Computed values

We ran WC on monoclinic PbNbP₂O₈ in C2/m and found that its ΔH_f is -2.2 eV/atom. We ran DFT (PBEsol) on monoclinic Ca₂AuIn₃ in Cm and found that its intrinsic resistivity at 300 K is 24 μΩ-cm.